Within PBE0-D3(BJ), gaseous [GeH2]2 is found to have a molecular dipole moment of 0.01 D, a HOMO level of -6.27 eV, a computed HOMO-LUMO separation of 3.74 eV, a ZPE of 75.8 kJ/mol, a standard entropy S° at 298 K of 293 J/(mol K) and an ω of the strongest IR band (harmonic) of 2136 cm⁻¹.
Within ωB97M-V without VV10//ωB97X-D3(BJ), gaseous IrCp(CO)2 (name: dicarbonyl(cyclopentadienyl)iridium) is found to have an electric dipole moment of 3.60 D.
gaseous SiH3(Me-amd) (name: (N,N'-dimethylacetamidinato)silane) was studied in ωB97M-V without VV10//ωB97X-D3(BJ), where its electric dipole moment equals 3.09 D.
a neutral F atom interacting with a neutral Cr atom in vacuum (lowest-lying state found, taken as positive with the positive pole at Cr) was studied in scalar-relativistic r²SCAN, where its dipole moment at a separation of 1.5 Å equals 1.50 D.